First-principles data

Q: What does HLE17 give for a sheet of SiAsS (space group P-1) (1 layer)?
A: The calculated minimum vertical band gap is 2.748 eV.

Q: What does HSE06 give for the (010) face of ordered BeHg$_{0.5}$Zn$_{0.5}$S$_{2}$ (space group Cm, No. 8) (t$_{film}$ = 7.3 Å)?
A: The surface energy γ is 0.2 J/m2.

Task: estimate the r2SCAN result for Cs2InCl5 (space group I4mm).
Answer: heat of formation -1.9 eV atom⁻¹

Q: What does PBEsol give for the (100) face of BaAu$_{2}$SnSb (space group I$\bar{4}$m2, No. 119) (t$_{film}$ = 9.4 Å)?
A: The WF is 3.7 eV.

Task: estimate the PBEsol result for a neutral In-on-Ba antisite (18-fold site) in Ba3In5 (space group P63/mmc) (32-atom cell, Ba-rich).
Answer: defect formation enthalpy ΔH$_{f}$ 2.5 eV

Q: What does r2SCAN give for $\mathrm{Au_{In}}^{0}$ (next to 4 Au, 3 In and 3 Sn) in PdAu$_{3}$In$_{3}$Sn$_{3}$ (space group P3m1, No. 156) (calculated in a cell of 30 atoms)?
A: The average displacement of first-nearest-neighbor atoms away from the defect site is -0.039 Å and the largest displacement magnitude among host-lattice atoms is 0.184 Å.

Q: What does r2SCAN+SOC give for $\mathrm{Ga_{Si}}$ in CaPtSi (space group P2$_{1}$3, No. 198) (1-in-16 replacement)?
A: The D(E) averaged from about 0.4 eV below to about 0.4 eV above E$_{F}$ is 0.271 states/eV per atom.

Q: What does HSE06 give for SnGeC5Si (space group I-4)?
A: The heat of formation is 0.7 eV atom⁻¹.

Task: estimate the PBEsol result for SrMg$_{2}$Al$_{2}$N$_{4}$ (space group Cm, No. 8).
Answer: strong-absorption edge at α = 10 × 10⁴ cm⁻¹ 3.351 eV, reflectance (589 nm) 18.64 %, n at 589 nm 2.520, imaginary part of the refractive index at 589 nm 0.000, n at 193 nm 2.184 and imaginary part of the refractive index at 193 nm 1.211

Task: estimate the vdW-DF result for the (0001) face of Sr$_{3}$MnN$_{3}$ (space group P6$_{3}$/m, No. 176) (t$_{film}$ = 7.8 Å).
Answer: net magnetization 0.1 μB per atom

Task: estimate the SevenNet-l3i5 (machine-learned potential) result for a neutral H interstitial in Mg2CdZnO4 (space group Cm) (32-atom cell, from the pure elements).
Answer: defect formation enthalpy ΔH$_{f}$ 0.5 eV

Q: What does r2SCAN+SOC give for Zr$_{3}$SiO (space group Cmcm, No. 63)?
A: The D(E) averaged from about 0.2 eV below to about 0.2 eV above E$_{F}$ is 0.327 states/eV per atom.

Task: estimate the HSE06 result for V2AlN (space group R-3m) (remark: doubtful: it includes the strain energy of another functional's geometry).
Answer: heat of formation -0.8 eV atom⁻¹

Q: What does MACE-MPA-0 (machine-learned potential) give for WMnFeAl (space group F-43m)?
A: The bulk modulus is 218 GPa.

Q: What does HSE12 give for Ti$_{2}$ZnN (space group P6$_{3}$/mmc, No. 194)?
A: The D(E) averaged from about 0.4 eV below to about 0.4 eV above E$_{F}$ is 0.306 states/eV per atom.

Task: estimate the PBEsol result for TiCoAs (space group Pnma, No. 62).
Answer: lowest optical-branch frequency at the BZ center (negative for an imaginary mode) 126.9 cm^-1